DFT results

- ZrIrPtNi (space group Pmmm, no. 47): r2SCAN+rVV10 formation energy -0.79 eV/atom
- Sn2Ge3Si3 (space group Cmm2, no. 35): r2SCAN formation energy 0.09 eV/atom
- Hf4Nb4InGa (space group Cmmm, no. 65): r2SCAN formation energy -0.18 eV/atom
- Ca2Au2Ag2Si3Ge (space group C2): HSE06 formation energy -0.37 eV/atom
- Y2Co2In (space group Immm, no. 71): r2SCAN+rVV10 formation energy -0.28 eV/atom
- Al2Si2S3O3 (space group P1, no. 1): LAK formation energy -1.81 eV/atom
- Fe2Ga2Ge (space group P-3m1, no. 164): AM05 (remark: not the ground state) formation energy -0.18 eV/atom
- Cd2Zn3Te5 (space group I-4m2): r2SCAN+SOC formation energy -0.54 eV/atom
- HgIn4Bi4Se (space group R3m, no. 160): rVV10 (remark: doubtful: it includes the strain energy of another functional's geometry) formation energy 0.03 eV/atom
- Rb2Au6SiGe (space group R3m, no. 160): r2SCAN+SOC formation energy -0.25 eV/atom
- BaMgPt2Si (space group I-4m2, no. 119): HSE06 formation energy -0.82 eV/atom
- ZnHfPtPd (space group F-43m, no. 216): HSE06 (remark: doubtful: it includes the strain energy of another functional's geometry) formation energy -0.93 eV/atom
- CaRhNiGa2 (space group I-4m2, no. 119): AM05 formation energy -0.54 eV/atom
- Na2ZnGeSeS3 (space group Cm, no. 8): r2SCAN formation energy -0.92 eV/atom
- W2IrCo (space group I4/mmm, no. 139): PBEsol formation energy -0.14 eV/atom
- Ga5Al3P5As3 (space group P3m1, no. 156): GAM formation energy -0.17 eV/atom
- Ga6PAs5 (space group P-4m2): PET-MAD-S 1.6 (machine-learned potential) formation energy -0.45 eV/atom
- Mg2Zn4Se3S2Te (space group P1): PET-MAD-S 1.6 (machine-learned potential) formation energy -1.05 eV/atom
- LaYGaGe (space group Amm2, no. 38): MACE-MPA-0 (machine-learned potential) formation energy -0.77 eV/atom
- Li2CdSn (space group F-43m): PET-MAD-S 1.6 (machine-learned potential) formation energy -0.37 eV/atom
- Li2LaAlO4 (space group I-42m, no. 121): r2SCAN formation energy -2.99 eV/atom
- Bi4Se4ICl3 (space group Cm, no. 8): rVV10 formation energy -0.71 eV/atom
- NaMgAs (space group P4/nmm): r2SCAN+rVV10 formation energy -0.79 eV/atom
- SrSb3 (space group C2/m, no. 12): PBEsol formation energy -0.43 eV/atom